## K2SeS2 [Cmc21]
HSE06 results
calculated energy band gap: 1.99 eV

## K2Tl4(CO3)3 [Cm]
DD-RSH-CAM with spin-orbit coupling results
calculated energy band gap: 5.39 eV

## La2Fe3Co4 [R-3m, #166]
GGA-PBE results
calculated energy band gap: 0.00 eV

## KCaBiI6 [C2, #5]
HSE06 results
calculated energy band gap: 3.67 eV